Simulation summary

| crystal | space group | case | theory | remark | result |
|---|---|---|---|---|---|
| SnSiTe3 | P-31m | - | hybrid DFT (HSE06) | - | density of states within about 0.4 eV of the Fermi energy 0.292 states/eV per atom |
| VSn | P213 | - | DFT (r2SCAN) | - | density of states within about 0.2 eV of the Fermi energy 0.649 states/eV per atom; energy per atom referenced to the P6/mmm structure 189.4 meV per atom |
| CaAu2Ga3 | P6/mmm | - | PET-MAD-S 1.6 (machine-learned potential) | without LO-TO splitting | highest phonon wavenumber at q = 0 (without LO–TO splitting) 211 cm^-1 |
| CaMg3C8 | Immm | - | DFT-PBEsol | - | formation energy 0.41 eV/atom |
| RbTlO2 | R3m | lattice parameters set to KTlO2 values | hybrid DFT (HSE06) | - | calculated minimum direct band gap 2.430 eV |
| Sn5SSe4 | C2/m | - | DFT (r2SCAN) | - | formation energy -0.41 eV/atom |
| L12 TiCo3 | Pm-3m | -0.75% biaxial strain in the (001) plane | MEAM (force field) | without LO-TO splitting | highest phonon wavenumber at q = 0 (without LO–TO splitting) 282 cm^-1 |
| Sc4Au3In | R-3m | biaxial ε∥ = -1%, (10-10) plane | hybrid DFT (HSE06) | - | V/N 20.0 Å³/atom |
| Ti2TaSn | Cmcm | - | optPBE-vdW | - | V/N 18.2 Å³/atom |
| Ba2MnTeO6 | Fm-3m | +1.5% biaxial strain in the (001) plane, other dimensions held | hybrid DFT (HSE06) | not the ground state | average nearest-neighbor distance 2.160 angstrom; minimum first-shell coordination distance d_min of Mn 2.174 angstrom; maximum first-shell bond length around manganese 2.232 angstrom |
| NiGe | Pmmn | - | hybrid DFT (HSE06) | without LO-TO splitting | highest phonon wavenumber at q = 0 (without LO–TO splitting) 282 cm^-1 |
| Si3C | P3m1 | at p = 3 GPa | DFT (r2SCAN) | - | density of states within about 0.4 eV of the Fermi energy 0.171 states/eV per atom |
| AlB3P2As2 | P3m1 | biaxial ε∥ = +1%, (0001) plane | hybrid DFT (HSE06) | - | frequency of the lowest Γ-point optical mode (negative values denote imaginary frequencies) 73.54 cm^-1 |
| MgHg3Se4 | P-43m | - | DFT-PBEsol | - | Tr(κL)/3 at room temperature 1.032 W/mK; directionally averaged lattice thermal conductivity at room temperature without isotope scattering 1.033 W/mK |
| Ga7NP3Sb3 | R3m | - | PET-OMat-S (machine-learned potential) | - | compression modulus 57 GPa |
| AgZrSe2 | P-3m1 | - | hybrid DFT (HSE06) | - | V/N 21.6 Å³/atom |